Calculated properties

formula; space group; functional; remark; energy relative to the fluorite phase [meV per atom]
rutile hafnium oxide; P4_2/mnm; TPSS; doubtful: it includes the strain energy of another functional's geometry; -22.13